r2SCANh run on CuZn23O24 (C2/m) finished: density ρ = 7.01 g/cm^3, energy relative to competing phases = 104 meV/atom
r2SCAN+U run on PdCrO4 (C2/c) finished: density ρ = 4.19 g/cm^3, energy relative to competing phases = 71 meV/atom
r2SCAN run on GdY7Si8O28 (P2) finished: density ρ = 4.19 g/cm^3, energy relative to competing phases = 1 meV/atom, cohesive energy (E_coh) = 6.90 eV atom⁻¹
r2SCAN run on NbMoO4 (P-1) finished: density ρ = 6.14 g/cm^3, energy relative to competing phases = 15 meV/atom, cohesive energy (E_coh) = 6.37 eV atom⁻¹
r2SCAN run on MnCoSn4 (I422) finished: density ρ = 8.36 g/cm^3, energy relative to competing phases = 127 meV/atom, cohesive energy (E_coh) = 3.41 eV atom⁻¹, N(EF) = 0.27 per eV per atom
r2SCAN run on GeSi39C40 (P3m1) finished: density ρ = 3.29 g/cm^3, energy relative to competing phases = 28 meV/atom, cohesive energy (E_coh) = 6.40 eV atom⁻¹
r2SCAN+rVV10 run on TiPd7I (P-1) finished: density ρ = 9.93 g/cm^3, energy relative to competing phases = 70 meV/atom, cohesive energy (E_coh) = 4.49 eV atom⁻¹, N(EF) = 0.77 per eV per atom
r2SCAN+U+rVV10 run on Co2ReO4(OH)3 (P-3) finished: density ρ = 4.41 g/cm^3, energy relative to competing phases = 14 meV/atom
r2SCAN+rVV10 run on SbAsO3 (P21/c) finished: density ρ = 4.83 g/cm^3, energy relative to competing phases = 42 meV/atom, cohesive energy (E_coh) = 4.23 eV atom⁻¹
r2SCAN run on Pb2ZrTiO6 (P4mm) finished: density ρ = 7.82 g/cm^3, energy relative to competing phases = 21 meV/atom, cohesive energy (E_coh) = 5.93 eV atom⁻¹
r2SCAN+rVV10 run on NaAuSc6I12 (R-3) finished: density ρ = 5.03 g/cm^3, energy relative to competing phases = -1 meV/atom, cohesive energy (E_coh) = 3.70 eV atom⁻¹
r2SCAN run on Sc23GeSe24S24 (P1) finished: density ρ = 4.04 g/cm^3, cohesive energy (E_coh) = 4.80 eV atom⁻¹
r2SCAN+rVV10 run on Sc9Sn2N8 (R-3m), non-spin-polarized finished: density ρ = 4.86 g/cm^3, cohesive energy (E_coh) = 6.30 eV atom⁻¹, N(EF) = 0.327 per eV per atom
r2SCAN+rVV10 run on SrSn2Bi (R-3m) finished: density ρ = 6.65 g/cm^3, energy relative to competing phases = 41 meV/atom, cohesive energy (E_coh) = 3.30 eV atom⁻¹, N(EF) = 0.07 per eV per atom
PBEsol run on KBa12Sr3Ir8Ta8O48 (F-43m) finished: density ρ = 9.16 g/cm^3, energy relative to competing phases = 21 meV/atom, N(EF) = 0.22 per eV per atom
r2SCAN run on V2WS4 (P-1) finished: density ρ = 5.92 g/cm^3, energy relative to competing phases = 75 meV/atom, cohesive energy (E_coh) = 5.23 eV atom⁻¹, N(EF) = 0.32 per eV per atom